Simulation summary

trigonal elemental selenium (P3121), substitutional Cu dopant, 5.56% Cu substitution by r2SCAN+rVV10 -> cell parameter along the c axis 4.979 Å, average distance from the dopant site to its 2 nearest neighbors 2.420 Å, atomic volume change ΔΩ/Ω0 -5.247 %
Sb4Te3 (R-3m), Ca on the Sb site (6-fold site), 1-in-16 replacement by r2SCAN (remark: doubtful) -> cell parameter along the c axis 43.37 Å